Calculated properties

CH₃NH₂ adsorbed on the (100) facet of NiAl with Al as the terminating layer was studied in rev-vdW-DF2 (remark: this method missed its lab check on binding energies), where its free energy of adsorption with harmonic vibrational contributions at 200 °C and 10 Pa equals -0.21 eV, its free energy of adsorption with harmonic vibrational contributions at 300 °C and 10 Pa equals 0.04 eV and its free energy of adsorption with harmonic vibrational contributions at 400 °C and 10 Pa equals 0.28 eV.
Within rev-vdW-DF2, AlH2(dmap) adsorbed on Al/Cu-terminated η2-CuAl(001) (axes b < c < a) (dmap: 1-dimethylamino-2-propoxide) (remark: this method missed its lab check on binding energies) is found to have a free energy of adsorption with harmonic vibrational contributions at 200 °C and 10 Pa of -1.16 eV, a free energy of adsorption with harmonic vibrational contributions at 300 °C and 10 Pa of -0.86 eV and a free energy of adsorption with harmonic vibrational contributions at 400 °C and 10 Pa of -0.56 eV.